Calculated properties

1. Y₅BS₄ (space group C2/m, No. 12): DFT-r2SCAN bulk modulus 91 GPa
2. Ni₂Mn₃O₈ (space group Pmn2₁, No. 31): r2SCAN+U bulk modulus 170 GPa
3. Li₂PbGeS₄ (space group I4̄2m, No. 121): r2SCAN+rVV10 bulk modulus 48 GPa
4. MnMoN2 (space group Pbcm): DFT-r2SCAN bulk modulus 252 GPa
5. BaCuGe (space group P6̄m2, No. 187): DFT-r2SCAN bulk modulus 51 GPa
6. Gd2S3-type scandium sesquioxide: DFT-r2SCAN bulk modulus 180 GPa [experiment: Sc2O3 (Ia-3): bulk modulus = 154 GPa]
7. BaB4O7 (space group Pnma): DFT-r2SCAN bulk modulus 174 GPa
8. Na3InO3 (space group P21/c): DFT-r2SCAN bulk modulus 53 GPa
9. Ta₂Ru₆B (space group Fm3̄m, No. 225): DFT-r2SCAN bulk modulus 301 GPa
10. Pt7Ga (space group Fm-3m): DFT-r2SCAN bulk modulus 255 GPa
11. silver(I) tellurite (space group P2₁/c, No. 14): DFT-r2SCAN bulk modulus 38 GPa
12. BaIr₂B₂ (space group I4/mmm, No. 139): DFT-r2SCAN bulk modulus 109 GPa